Calculated properties

Calculations on ordered Cs1.5Rb0.5S [P-4m2, No. 115] with DFT-PBEsol yield a hole mass (harmonic mean over directions) of 1.920 m_e, a shear modulus (Hill average) of 6.55 GPa, a Young's modulus (Hill average) of 17.30 GPa, an elastic constant C11 of 24.42 GPa and an elastic constant C12 of 13.97 GPa.
With DFT (LDA), we obtain for Ca4PAsBr2 [P2/m] a hole mass (harmonic mean over directions) of 0.607 m_e.